Calculated properties

r2SCAN gives Y4Cu2Ga5 in #10 a volume of 20.6 A^3/atom.
r2SCAN predicts that Rh2IrO6 in #58 has a theoretical VBM–CBM gap of 0.00 eV.
r2SCAN predicts that VNiB3 in #63 has an intraband plasma frequency of 3.16 eV, an RMS Fermi velocity of 2.94 ×10⁵ m/s, a ρ0λ product of 16.3 ×10⁻¹⁶ Ω m², a plasma frequency along the direction where it is lowest of 2.45 eV, an ωp,max of 3.68 eV and a resistivity scaling figure of merit ρλ for the best axis of 12.8 ×10⁻¹⁶ Ω m².
r2SCAN predicts that Ag2Au3Zn6 in #65 has an imaginary dielectric function ε2 (interband only) at 0.5 eV of 119, an imaginary dielectric function ε2 (interband only) at 0.75 eV of 44, an imaginary dielectric function ε2 (interband only) at 1 eV of 24, an imaginary dielectric function ε2 (interband only) at 1.25 eV of 21, an imaginary dielectric function ε2 (interband only) at 1.5 eV of 26 and an imaginary dielectric function ε2 (interband only) at 2 eV of 19.